First-principles data

formula & system & theory & remark & result \\
\hline
Pd segregated at the Σ3 (112)[1$\bar{1}$0] symmetric tilt grain boundary in fcc Cu & most stable site, one solute atom per 0.63 nm² & r2SCAN & - & shortest Pd-Cu distance from the solute 2.51 Å; Bader charge of the palladium solute -0.37 e; Voronoi volume V$_{V}$ of solute Pd 12.7 Å³ \\
Pd dopant at the coincident-lattice interphase boundary between Cu(111) and body-centred cubic Ta(110) & most stable site, one solute atom per 0.78 nm², matched at 14:10 surface cells, rotated by 10.2°, Ta strained by 3.1% and -2.7% & r2SCAN & an idealized interface, with no sites tried inside the Ta & shortest Pd-Cu distance from the solute 2.53 Å; shortest Pd-Ta distance from the solute 2.61 Å; Bader charge of the palladium solute -0.70 e; Voronoi volume V$_{V}$ of solute Pd 13.8 Å³ \\